First-principles data

Formula	Case	Method	Remark	Segregation energy from a substitutional site in bulk NiSi2 (negative if bound) (most stable site) [eV]
Cl substituting for Ni at the Σ3 (111)[11̄0] symmetric tilt boundary in fluorite NiSi₂	one segregated atom for every 0.88 nm² of boundary	PBEsol	not checked against measurements; the solute relaxes over 1 Å off that site	-2.74